Within PET-OMat-S (machine-learned potential), intermetallic MoRu (P-6m2, hexagonal) (remark: without LO-TO splitting) is found to have an ω_max(Γ) of 171 cm-1.

Within PBE, ordered Ge0.75Si0.25 (P-4m2, tetragonal) (remark: without LO-TO splitting) is found to have an ω_max(Γ) of 382 cm-1.

Within PBEsol, MgScSe2I (I-4m2, tetragonal) (at 6 GPa) (remark: without LO-TO splitting) is found to have an ω_max(Γ) of 344 cm-1.

ordered Zr0.5Ti0.5S2 (P-3m1, trigonal) (+3.6% [0001]/[1-100] shear strain) was studied in optB88-vdW (remark: without LO-TO splitting), where its ω_max(Γ) equals 359 cm-1.

Within LDA, B2NP (R3m, rhombohedral) ((11-20) biaxial strain, ε∥ = +1.6%, ε⊥ = 0) (remark: without LO-TO splitting) is found to have an ω_max(Γ) of 969 cm-1.

Within PBE, ordered LiCl0.5Br0.5 (R-3m, rhombohedral) (+2.25% [1-100]/[0001] shear strain) (remark: without LO-TO splitting) is found to have an ω_max(Γ) of 369 cm-1.

Pb2AlTaO6 (lead aluminum tantalum oxide) (P4/mmm, tetragonal) (-1% equibiaxial strain in (001)) was studied in PBE (remark: without LO-TO splitting), where its ω_max(Γ) equals 682 cm-1.

intermetallic CuWMoAl (F-43m, cubic) was studied in SevenNet-l3i5 (machine-learned potential) (remark: without LO-TO splitting), where its ω_max(Γ) equals 257 cm-1.